First-principles data

1. Cr4TaTi (space group F-43m), V_Cr× center, 24-atom cell: r²SCAN average outward displacement of the defect's nearest neighbors -0.101 Å, largest displacement of a host atom 0.101 Å
2. ordered Mg0.25Cd0.75Se (space group P3m1), V_Mg× center, 32-atom cell: r²SCAN average outward displacement of the defect's nearest neighbors 0.154 Å, largest displacement of a host atom 0.314 Å
3. Ba3MgO (space group Pm-3m), V_Mg× center, 40-atom cell: PBEsol average outward displacement of the defect's nearest neighbors 0.017 Å, largest displacement of a host atom 0.229 Å
4. In2O5Ti (space group Cmcm), V_O× center (4-fold site), 32-atom cell: HSE06 average outward displacement of the defect's nearest neighbors -0.006 Å, largest displacement of a host atom 0.395 Å
5. In3GaTeS3 (space group Pm), neutral In vacancy (next to 1 Ga, 1 S and 4 Te), 32-atom cell: r²SCAN average outward displacement of the defect's nearest neighbors 0.084 Å, largest displacement of a host atom 0.804 Å
6. Al3Co2Rh (space group P4/mmm), Co_Rh× center, 24-atom cell: PBEsol average outward displacement of the defect's nearest neighbors -0.038 Å, largest displacement of a host atom 0.038 Å
7. Cu2IrNiSc4 (space group R-3m), Sc_Cu× center, 32-atom cell: r²SCAN average outward displacement of the defect's nearest neighbors 0.115 Å, largest displacement of a host atom 0.239 Å
8. CaLa3Se4 (space group Pm-3m), La_Ca× center, 32-atom cell: r²SCAN average outward displacement of the defect's nearest neighbors 0.081 Å, largest displacement of a host atom 0.081 Å
9. AlAs3In3Sb (space group Pmm2), Al_Sb× center, 32-atom cell: r²SCAN average outward displacement of the defect's nearest neighbors -0.076 Å, largest displacement of a host atom 0.201 Å
10. Lu5Ge3O (space group P63/mcm), neutral O vacancy, 36-atom cell: r²SCAN average outward displacement of the defect's nearest neighbors 0.059 Å, largest displacement of a host atom 0.067 Å
11. FePtPdNi (space group Amm2), neutral Ni vacancy (site 1 of 2), 32-atom cell: r²SCAN average outward displacement of the defect's nearest neighbors -0.019 Å, largest displacement of a host atom 0.064 Å
12. AlSbSe4 (space group C2/m), neutral Sb vacancy, 36-atom cell: r²SCAN+D3(BJ) average outward displacement of the defect's nearest neighbors -0.506 Å, largest displacement of a host atom 1.507 Å
13. As2Ga2In3Sb3 (space group Imm2), V_As× center (next to 4 Ga), 30-atom cell: r²SCAN average outward displacement of the defect's nearest neighbors 0.106 Å, largest displacement of a host atom 0.736 Å
14. La4Rh (space group I4_1/amd), V_Rh× center, 30-atom cell: r²SCAN average outward displacement of the defect's nearest neighbors -0.100 Å, largest displacement of a host atom 0.186 Å
15. Pb7SnS4Se4 (space group P2/m), neutral Se vacancy, 32-atom cell: r²SCAN average outward displacement of the defect's nearest neighbors -0.113 Å, largest displacement of a host atom 0.241 Å
16. Ba2In5Al3 (space group P-4m2), neutral In vacancy (site 3 of 4), 30-atom cell: r²SCAN average outward displacement of the defect's nearest neighbors -0.086 Å, largest displacement of a host atom 0.113 Å